First-principles data

HISS gives cubic SbRh₃ (Pm3̄m) ((001) plane strained biaxially by +2.4%) a theoretical band gap of 0.00 eV.